{"compound": "cotunnite-type CaF₂", "system": "neutral vacant F site (3-fold site), F-rich limit, 24-atom supercell", "method": "DFT (PBEsol)", "defect formation enthalpy ΔHf [eV]": 6.56}
{"compound": "tetragonal ZrNbO₄", "space_group": "No. 115", "system": "neutral vacant Zr site, 24-site supercell, all Δμ = 0 relative to the elemental phases", "method": "DFT-LDA", "remark": "doubtful: it includes the strain energy of another functional's geometry", "defect formation enthalpy ΔHf [eV]": 5.46}
{"compound": "cubic ordered BaZr₀.₅Ti₀.₅O₃", "space_group": "No. 225", "system": "neutral vacant Ba site, 40-site supercell, all Δμ = 0 relative to the elemental phases", "method": "r2SCAN meta-GGA", "defect formation enthalpy ΔHf [eV]": 9.67}
{"compound": "rhombohedral ordered In₀.₂₅Ga₀.₅Al₀.₂₅Sb", "space_group": "No. 160", "system": "neutral native Al interstitial, 32-site supercell, all Δμ = 0 relative to the elemental phases", "method": "PET-OMat-S (machine-learned potential)", "defect formation enthalpy ΔHf [eV]": 1.02}
{"compound": "α-Si₃N₄", "space_group": "No. 159", "system": "neutral vacant N site (site 2 of 4), N-rich limit, 28-atom supercell", "method": "PBEsol+D3", "remark": "doubtful: it includes the strain energy of another functional's geometry", "defect formation enthalpy ΔHf [eV]": 6.18}
{"compound": "trigonal SnBi₄Te₇", "space_group": "No. 164", "system": "neutral antisite Te on the Bi sublattice (site 2 of 2), 36-site supercell, all Δμ = 0 relative to the elemental phases", "method": "PET-MAD-S 1.6 (machine-learned potential)", "remark": "doubtful: it includes the strain energy of another functional's geometry", "defect formation enthalpy ΔHf [eV]": 1.28}
{"compound": "monoclinic CaZrNb₂O₈", "space_group": "No. 5", "system": "neutral vacant O site (site 3 of 4), 24-site supercell, all Δμ = 0 relative to the elemental phases", "method": "MS2", "remark": "doubtful: it includes the strain energy of another functional's geometry", "defect formation enthalpy ΔHf [eV]": 5.70}
{"compound": "triclinic ordered Sb₂Se₁.₅Te₁.₅", "space_group": "No. 1", "system": "neutral vacant Sb site (site 1 of 4), 30-site supercell, all Δμ = 0 relative to the elemental phases", "method": "rSCAN", "remark": "doubtful: it includes the strain energy of another functional's geometry", "defect formation enthalpy ΔHf [eV]": 1.09}
{"compound": "ScGaN2", "space_group": "Imma", "system": "neutral Ga vacancy (site 1 of 2), 32-atom cell, from the pure elements", "method": "r2SCAN meta-GGA", "defect formation enthalpy ΔHf [eV]": 6.16}
{"compound": "rhombohedral Ru₅Ir", "space_group": "No. 155", "system": "neutral vacant Ir site, Ir-rich limit, 24-atom supercell", "method": "rev-vdW-DF2", "remark": "doubtful: it includes the strain energy of another functional's geometry", "defect formation enthalpy ΔHf [eV]": 3.10}
{"compound": "trigonal ordered Ga₀.₂₅Al₀.₇₅N", "space_group": "No. 156", "system": "neutral native Al interstitial, 32-site supercell, all Δμ = 0 relative to the elemental phases", "method": "optB88-vdW", "remark": "doubtful: it includes the strain energy of another functional's geometry", "defect formation enthalpy ΔHf [eV]": 8.15}
{"compound": "tetragonal BaPtSi₃", "space_group": "No. 107", "system": "neutral C interstitial, 25-site supercell, all Δμ = 0 relative to the elemental phases", "method": "r2SCAN meta-GGA", "defect formation enthalpy ΔHf [eV]": 1.27}
{"compound": "W2SSe3", "space_group": "P3m1", "system": "neutral Se-on-S antisite, 24-atom cell, from the pure elements", "method": "MACE-MPA-0+D3(BJ) (machine-learned potential)", "defect formation enthalpy ΔHf [eV]": 0.42}
{"compound": "tetragonal La₂FeCoSi₂", "space_group": "No. 115", "system": "neutral antisite Fe on the Si sublattice, 24-site supercell, all Δμ = 0 relative to the elemental phases", "method": "DFT (PBE)", "defect formation enthalpy ΔHf [eV]": 2.71}
{"compound": "cubic FeIrMn₂", "space_group": "No. 225", "system": "neutral vacant Ir site, 32-site supercell, all Δμ = 0 relative to the elemental phases", "method": "DFT (PBE)", "defect formation enthalpy ΔHf [eV]": 2.30}
{"compound": "rhombohedral GaAl₂N₃", "space_group": "No. 146", "system": "neutral vacant N site (site 1 of 4), 48-site supercell, all Δμ = 0 relative to the elemental phases", "method": "PET-OMat-S (machine-learned potential)", "defect formation enthalpy ΔHf [eV]": 4.59}
{"compound": "tetragonal ordered Hf₀.₈₇₅Zr₀.₁₂₅C", "space_group": "No. 123", "system": "neutral vacant C site (site 3 of 4), 32-site supercell, all Δμ = 0 relative to the elemental phases", "method": "PET-OMAD-S (machine-learned potential)", "defect formation enthalpy ΔHf [eV]": 1.57}
{"compound": "monoclinic CsBaSb₄", "space_group": "No. 6", "system": "neutral antisite Cs on the Ba sublattice, 36-site supercell, all Δμ = 0 relative to the elemental phases", "method": "DFT-LDA", "remark": "doubtful: it includes the strain energy of another functional's geometry", "defect formation enthalpy ΔHf [eV]": 1.61}
{"compound": "double perovskite Ba₂CaOsO₆", "system": "neutral vacant Ba site, 30-site supercell, all Δμ = 0 relative to the elemental phases", "method": "DFT (PBEsol)", "remark": "doubtful: it includes the strain energy of another functional's geometry", "defect formation enthalpy ΔHf [eV]": 6.18}
{"compound": "2H-SiC", "space_group": "P63mc", "system": "neutral C vacancy, 36-atom cell, Si-rich", "method": "DFT (PBE)", "defect formation enthalpy ΔHf [eV]": 4.25}
{"compound": "orthorhombic In₅AlSb₆", "space_group": "No. 25", "system": "neutral antisite In on the Sb sublattice (site 3 of 4), 24-site supercell, all Δμ = 0 relative to the elemental phases", "method": "MACE-MPA-0 (machine-learned potential)", "defect formation enthalpy ΔHf [eV]": 0.88}
{"compound": "hexagonal ZrN", "space_group": "No. 194", "system": "neutral H interstitial, Zr-rich limit, 36-atom supercell", "method": "DFT (PBE)", "defect formation enthalpy ΔHf [eV]": 0.61}
{"compound": "trigonal AlB₂P₃", "space_group": "No. 156", "system": "neutral antisite B on the P sublattice (next to 4 B), 24-site supercell, all Δμ = 0 relative to the elemental phases", "method": "PET-OMat-S+D3(BJ) (machine-learned potential)", "defect formation enthalpy ΔHf [eV]": 2.69}
{"compound": "tetragonal ordered Na₀.₅Li₀.₅Ba₀.₇₅Sr₀.₂₅H₃", "space_group": "No. 115", "system": "neutral antisite Ba on the Na sublattice, 40-site supercell, all Δμ = 0 relative to the elemental phases", "method": "SevenNet-0 (machine-learned potential)", "defect formation enthalpy ΔHf [eV]": 1.26}
{"compound": "hexagonal ordered W₀.₅Mo₀.₅Te₂", "space_group": "No. 187", "system": "neutral vacant W site, 24-site supercell, all Δμ = 0 relative to the elemental phases", "method": "DFT (PBEsol)", "remark": "doubtful: it includes the strain energy of another functional's geometry", "defect formation enthalpy ΔHf [eV]": 2.60}
{"compound": "zinc-blende InAs", "space_group": "F-43m", "system": "neutral Cu interstitial, 32-atom cell, In-rich", "method": "PET-OMat-S (machine-learned potential)", "defect formation enthalpy ΔHf [eV]": 1.09}
{"compound": "trigonal Ti₂HfCN₂", "space_group": "No. 156", "system": "neutral vacant Hf site, 24-site supercell, all Δμ = 0 relative to the elemental phases", "method": "DFT (PBE)", "defect formation enthalpy ΔHf [eV]": 4.92}
{"compound": "HfSSe", "system": "neutral Se-on-S antisite in a sheet, 36-atom cell, from the pure elements", "method": "MACE-MPA-0 (machine-learned potential)", "defect formation enthalpy ΔHf [eV]": 0.32}
{"compound": "GeH", "system": "neutral vacant H site in a sheet, Ge-rich limit, 36-atom supercell", "method": "MACE-MPA-0 (machine-learned potential)", "defect formation enthalpy ΔHf [eV]": 0.63}
{"compound": "calcite-type InBO₃", "system": "neutral vacant B site, 40-site supercell, all Δμ = 0 relative to the elemental phases", "method": "DFT (PBE)", "defect formation enthalpy ΔHf [eV]": 10.54}
{"compound": "monoclinic YSc₂N₃", "space_group": "No. 12", "system": "neutral vacant N site (next to 5 Sc and 1 Y), 24-site supercell, all Δμ = 0 relative to the elemental phases", "method": "DFT-LDA", "remark": "doubtful: it includes the strain energy of another functional's geometry", "defect formation enthalpy ΔHf [eV]": 3.76}
{"compound": "2H-WS2", "space_group": "P63/mmc", "system": "neutral O interstitial, 24-atom cell, S-rich", "method": "rev-vdW-DF2", "defect formation enthalpy ΔHf [eV]": -0.06}